{"formula": "Cu4GeHg2S8Si", "sg": "No. 6", "xc": "DFT-PBEsol", "volume [Å³/atom]": 19}